First-principles data

compound	space group	system	method	mean outward relaxation of the nearest neighbours around the defect [Å]	max. displacement of host atoms [Å]
Ti-Ru-Al compound Ti$_{5}$Ru$_{4}$Al	No. 123	neutral Al monovacancy (V$_\text{Al}$), 40-atom cell	DFT-r2SCAN	-0.061	0.111
Y-Ni-Sn compound Y$_{12}$Ni$_{6}$Sn	No. 204	neutral Y monovacancy (V$_\text{Y}$), 38-atom cell	DFT-r2SCAN	-0.106	0.353
CdGa$_{2}$Se$_{2}$Te$_{2}$	No. 5	neutral Te-on-Se antisite defect (Te$_\text{Se}$), 35-atom cell	DFT-r2SCAN	0.107	0.152
Mg-Au-Cu compound MgAu$_{5}$Cu$_{4}$	No. 123	neutral Cu-on-Mg antisite defect (Cu$_\text{Mg}$), 40-atom cell	DFT-r2SCAN	-0.036	0.141
CGe$_{2}$Si$_{13}$	No. 8	neutral Si monovacancy (V$_\text{Si}$) (site 6 of 13), 32-atom cell	DFT-PBEsol	-0.317	0.828
VCrPd14	P4/mmm	neutral Pd vacancy (site 3 of 5), 32-atom cell	DFT-r2SCAN	-0.035	0.052
PbSn3Se4	Cmmm	neutral Pb vacancy, 32-atom cell	DFT-r2SCAN	0.022	0.141
Co-Ni compound Co$_{3}$Ni$_{5}$	No. 25	neutral Co monovacancy (V$_\text{Co}$) (site 1 of 3), 32-atom cell	DFT-r2SCAN	-0.024	0.039
gamma′-AlNi$_{3}$	No. 221	neutral Al monovacancy (V$_\text{Al}$), 32-atom cell	DFT-r2SCAN	-0.035	0.035
Ni-Zn-Ga compound Ni$_{6}$ZnGa$_{8}$	No. 148	neutral Ga monovacancy (V$_\text{Ga}$) (6-fold site), 30-atom cell	DFT-r2SCAN	-0.045	0.065
lanthanum cobalt chloride La$_{4}$CoCl$_{5}$	No. 12	neutral Cl monovacancy (V$_\text{Cl}$) (site 1 of 3), 30-atom cell	DFT-r2SCAN	0.091	0.142
Ba-Sr-Ca compound Ba$_{5}$Sr$_{2}$Ca$_{5}$	No. 12	neutral Sr monovacancy (V$_\text{Sr}$), 36-atom cell	DFT-r2SCAN	-0.132	1.439